DFT results

Al2AsInP2 [P3m1], neutral In-on-As antisite defect (In(As)), 54-atom cell / DFT (PBE) / calculated widest band gap in the vicinity of the Fermi level: 0.508 eV / calculated energy gap between occupied and unoccupied states: 0.000 eV